MACE-MPA-0 (machine-learned potential) run on GaAl3O6 in R32 finished: ΔE relative to the R3 configuration = 7.849 meV per atom